Computed values

[PBEsol+DMFT] CrPt2In in P4/mmm, tetragonal, biaxially strained by -2.4% in the (001) plane: largest paramagnetic-state d-shell local moment at long times = 4.180 Bohr magnetons, largest instantaneous d-electron local moment = 4.290 Bohr magnetons
[r2SCAN] Sr2HfRhO6 in Fm-3m, at 10 GPa: volume = 12 Å³/atom
[MACE-MPA-0 (machine-learned potential)] Ba4Au2O in P21/m (remark: without LO-TO splitting): highest optical phonon frequency at Γ = 265 1/cm
[HISS] PdFe2CoNi in P4mm, tetragonal: electronic density of states near the Fermi level (within about 0.2 eV) = 0.226 states/eV per atom, DOS spin polarization near EF = -18.45 %, maximum atom-resolved spin moment = 3.451 Bohr magnetons
[PET-MAD-S 1.6+D3(BJ) (machine-learned potential)] MgPbSSe in P-6m2, hexagonal, biaxially strained by +0.8% in the (0001) plane: volume = 23 Å³/atom
[MS-PBEl] CaAs in P63/mmc, hexagonal, relaxed from the NiAs structure type: calculated band-gap energy = 0.0 eV
[PET-OMAD-S (machine-learned potential)] In4GaScAs6 in Pmm2: compression modulus = 55 GPa
[SCAN+rVV10] Mg2Al2Se5 in P-3m1, at 2 GPa (remark: doubtful): average electron effective mass = 0.39 m_0